Calculated properties

Crystal & Case & Method & Remark & Oxygen-17 quadrupolar coupling C_Q [MHz] \\
\hline
amorphous InGaZnO4 of low density (5.24 g/cm³) & O atom (bonded to 2 In and 1 Zn at 1.92 to 2.09 Å), defect-free, quenched sample 2 & HSE06 on r²SCAN geometries & such values missed their lab check; a learned potential made the glass & 5.47 \\